Calculated properties

According to r²SCAN ΔSCF, the (Se_Si–O_i) defect complex in c-Si (charge +2, atom: Se with 4 Si at 2.43 to 2.53 Å and 1 O at 2.92 Å, part of the defect) (remark: such values missed their lab check, which had only other elements; one k-point can split like atoms by about 0.3 eV) has an initial-state contribution to the Se 3d core-level shift relative to substitutional Se on the Si site in charge state 0 of 1.10 eV.